First-principles data

We ran r2SCAN+U on perovskite lutetium chromite and found that its rms displacement along one axis at 0 K (Lu) is 0.030 Å, its rms displacement along one axis at 0 K (Cr) is 0.034 Å and its rms displacement along one axis at 0 K (O) is 0.052 Å.